Calculated properties

Calculations on PdAu2Te4 (space group Imma) with r2SCAN+rVV10 yield a reflectance (450 nm) of 46 %, a reflectance (550 nm) of 51 %, a reflectance (633 nm) of 54 % and a reflectance (650 nm) of 55 %.
With r²SCAN, we obtain for orthorhombic Ag3ZnAl2 (space group Pmmn, No. 59) a reflectance (450 nm) of 68 %, a reflectance (550 nm) of 69 %, a reflectance (633 nm) of 68 % and a reflectance (650 nm) of 67 %.
Calculations on TiP (space group P63/mmc) with r²SCAN yield a reflectance (450 nm) of 42 %, a reflectance (550 nm) of 46 %, a reflectance (633 nm) of 42 % and a reflectance (650 nm) of 42 %.
Calculations on tetragonal ZrCoIn5 (space group P4/mmm, No. 123) with r²SCAN yield a reflectance (450 nm) of 58 %, a reflectance (550 nm) of 56 %, a reflectance (633 nm) of 50 % and a reflectance (650 nm) of 50 %.
Calculations on tetragonal Ti3Ga4 (space group I4/mmm, No. 139) with r²SCAN yield a reflectance (450 nm) of 48 %, a reflectance (550 nm) of 51 %, a reflectance (633 nm) of 48 % and a reflectance (650 nm) of 49 %.
Calculations on hexagonal Y5Sc (space group P-62m, No. 189) with r²SCAN yield a reflectance (450 nm) of 56 %, a reflectance (550 nm) of 54 %, a reflectance (633 nm) of 53 % and a reflectance (650 nm) of 52 %.
Calculations on cubic ScHfNiRu (space group F-43m, No. 216) with r²SCAN yield a reflectance (450 nm) of 40 %, a reflectance (550 nm) of 41 %, a reflectance (633 nm) of 44 % and a reflectance (650 nm) of 45 %.
With r²SCAN, we obtain for tetragonal Mg2Ir5InSi2 (space group P4/mbm, No. 127) a reflectance (450 nm) of 48 %, a reflectance (550 nm) of 56 %, a reflectance (633 nm) of 58 % and a reflectance (650 nm) of 58 %.
With r²SCAN, we obtain for tetragonal Y2Ir3PdSi4 (space group P-4m2, No. 115) a reflectance (450 nm) of 41 %, a reflectance (550 nm) of 52 %, a reflectance (633 nm) of 58 % and a reflectance (650 nm) of 59 %.
Calculations on orthorhombic Pd3Cu2Ga (space group Cmmm, No. 65) with r²SCAN yield a reflectance (450 nm) of 53 %, a reflectance (550 nm) of 59 %, a reflectance (633 nm) of 60 % and a reflectance (650 nm) of 60 %.
Calculations on MgNiRuIn (space group F-43m) with r²SCAN yield a reflectance (450 nm) of 48 %, a reflectance (550 nm) of 53 %, a reflectance (633 nm) of 57 % and a reflectance (650 nm) of 57 %.
Calculations on orthorhombic Mo2CoNi (space group Pmmm, No. 47) with r²SCAN yield a reflectance (450 nm) of 61 %, a reflectance (550 nm) of 61 %, a reflectance (633 nm) of 62 % and a reflectance (650 nm) of 63 %.